{"formula": "WMo2", "sg": "C2/m, No. 12", "xc": "r2SCAN", "interband contribution to ε_2 at 0.5 eV": 20, "interband contribution to ε_2 at 0.75 eV": 23, "interband contribution to ε_2 at 1 eV": 21, "interband contribution to ε_2 at 1.25 eV": 18, "interband contribution to ε_2 at 1.5 eV": 20, "interband contribution to ε_2 at 2 eV": 29}
{"formula": "Ca5MgTe6", "sg": "C2/m", "xc": "r²SCAN+rVV10", "second-order elastic constant C46 [GPa]": 7.4}